Computed values

(101) surface of α-cristobalite SiO2 with 4.9 Q³ silanols per nm², reaction OH* + NH3 → NH2* + H2O (surface group's replacement), cell area 1.63 nm² by RPBE//r²SCAN+rVV10 (remark: not checked against measurements) -> adsorption energy before reaction (negative if bound) -0.43 eV, reaction energy (from the separated reactants to the separated products) 0.47 eV, reaction energy (from the separated reactants to the separated products, at the best site found) 0.42 eV, reaction energy (from the separated reactants to the adsorbed products, before desorption) 0.07 eV, desorption energy of the gaseous product 0.40 eV
monoclinic HfO2 (P21/c), Nb on Hf's site next to Y on Hf's site, charge 0, atom: Nb with 7 O at 1.89 to 2.25 Å, part of the defect by DFT (r2SCAN) -> Bader charge of Nb (ground state) 2.82 e
gaseous SiPhF2, name: difluoro(phenyl)silicon by G0W0@ωB97X-D3(BJ)//ωB97X-D3(BJ) (remark: not checked against measurements) -> binding energy of occupied level 7 (counted from the highest, with levels of like energy grouped) 13.1 eV, binding energy of occupied level 8 (counted from the highest, with levels of like energy grouped) 14.3 eV, binding energy of occupied level 9 (counted from the highest, with levels of like energy grouped) 15.1 eV, binding energy of occupied level 10 (counted from the highest, with levels of like energy grouped) 15.2 eV, binding energy of occupied level 11 (counted from the highest, with levels of like energy grouped) 15.2 eV, binding energy of occupied level 12 (counted from the highest, with levels of like energy grouped) 15.5 eV
gas-phase ligand exchange between PtH(CH3)(CO)2 and AlH3 to form PtH2(CO)2 and AlH2(CH3) by ωB97M-V on a saddle from the learned potential OrbMol-v2 (remark: not checked against measurements; DFT didn't confirm this saddle) -> transition-state electronic energy relative to the separated reactants (singlet path) -52.2 kJ/mol
Al0.25Ga0.75N(0001) with an overlayer of Al2O3, Al atom (bonded to 5 O at 1.78 to 1.96 Å; bonded to the added O; 1.7 Å into the amorphous Al2O3 from the interface at the Ga face (0001) of Al0.25Ga0.75N) at a Ga dangling bond (backed by three N) with added OH (charge 0; 0.3 Å into the amorphous Al2O3 from the interface at the Ga face (0001) of Al0.25Ga0.75N) in a stack by HSE06 ΔSCF (remark: atoms' shifts narrowly missed their lab check; one small model of the interface; the glass has partly ordered; the frozen core made Al's shifts 12% off in test molecules) -> core-level Al 2p binding-energy shift (relative to the same atom without the defect) -0.06 eV
cubic Co (Fm-3m, No. 225), H atom adsorption on the (111) surface, vicinal (332) face without reconstruction, 11.3 Å terraces separated by close-packed B ledges (triangular microfacets), one H per 7.3 Å of ledge, occupying an hcp hollow at the centre of the terrace and bonding to 3 terrace Co by DFT (PBEsol) -> height above the unrelaxed terrace 0.97 Å, shortest H-Co distance 1.73 Å
bilayer of BiTeI (Te-Bi-I from the bottom) on BiTeI (I-Bi-Te from the bottom) in AcB BcA stacking, stacking notation starts at the bottom, capitals mark anions by HSE06-D3(BJ) on r²SCAN+rVV10 geometries (remark: not checked against measurements; sensitive to the layer spacing, which this method didn't relax) -> energy relative to AcB CaB stacking 206.81 meV per unit cell
orthorhombic Lu2Ni2Al (Immm, No. 71) by PBEsol + Boltzmann transport (remark: the same calculation in r2SCAN missed its lab check) -> phonon-limited resistivity at 295 K (along a) 11.7 μΩ cm, phonon-limited resistivity at 295 K (along b) 43.1 μΩ cm, phonon-limited resistivity at 295 K (along c) 24.4 μΩ cm, phonon-limited resistivity at 295 K (averaged over directions) 20.0 μΩ cm